Calculated properties

When an O atom (bonded to 3 Ga; 2.86 Å from the defect) at interstitial H (charge -1; as H on metal; nearest metals Zn at 1.7 Å, Ga at 1.7 Å, Zn at 2.7 Å, Ga at 3.2 Å and Ga at 3.2 Å) in a-InGaZnO$_{4}$ is calculated with HSE06 on r2SCAN geometries (remark: such values missed their lab check; a learned potential made the glass; usually not the lowest form at this charge), the ¹⁷O quadrupole coupling C_Q (eQV_zz/h) is 3.51 MHz. We ran r2SCAN ΔSCF on r2SCAN+rVV10 geometries on a surface Co atom (bonded to 9 Co, and to O and C of the adsorbate; 0.1 Å above the adsorbate-free surface's top heavy atom; one of 2 alike) beside reacted W(CO)6 (split into C5O5W (on Co) and CO (on Co)) on bare (0001)-oriented cobalt surface (adsorbed at a surface density of 1.19 × 10¹⁴ per cm²) (remark: its lab check passed, but had no case like this; its calibration, in a metal, may not carry over; other products may be lower; about the mean of a spin-split line) and found that its Co 2p3/2 BE (vs. E$_{F}$, one-point calibration to experiment) is 778.28 eV. When an inhibitor layer of benzotriazole (bound by benzotriazole + OH* → C6H4N3* + H2O) on methylated a-SiO$_{2}$ slab modeling SiOCH, bearing 2.8 Si-CH$_{3}$ groups and 1.4 OH groups per nm² (slab cell with a surface area of 1.45 nm²) is calculated with ωB97M-V//r2SCAN+rVV10 (remark: r2SCAN+rVV10 missed its lab check on layers' densities and losses; another form might fill its gaps; one patch of a glass that a learned potential made; the full layer is unfavourable at 200 °C and 100 Pa; the slab may have a lower form; this layer may not form), the mean reaction energy of the molecules added between 0 and 0.7 per nm² is 0.31 eV and the mean reaction energy of the molecules added between 0.7 and 1.4 per nm² is 1.56 eV. When CH2C(O)CHCCHC* + O* → CHC(O)CHCCHC* + OH* on Ru(0001) is calculated with optB88-vdW//rev-vdW-DF2 (remark: not checked against measurements), the reaction energy E$_{rxn}$, non-interacting separate adsorbates is 1.05 eV.